Computed values

r²SCAN predicts that BaHfOS2 [P4/mmm] has a main component Vzz of the EFG tensor at Ba of 3.19 ×10²¹ V/m², an EFG asymmetry parameter η at the Ba site of 0.00, an abs(CQ) for Ba of 18.2 MHz, a max. NQR freq. (Ba) of 9.09 MHz, a main component Vzz of the EFG tensor at Hf of -60.6 ×10²¹ V/m² and an EFG asymmetry parameter η at the Hf site of 0.00. r²SCAN gives La₉InSn₂ [#123] a main component Vzz of the EFG tensor at In of -0.34 ×10²¹ V/m², an EFG asymmetry parameter η at the In site of 0.00, an abs(CQ) for In of 6.35 MHz, a max. NQR freq. (In) of 1.06 MHz, a main component Vzz of the EFG tensor at Sn of 0.18 ×10²¹ V/m² and an EFG asymmetry parameter η at the Sn site of 0.00.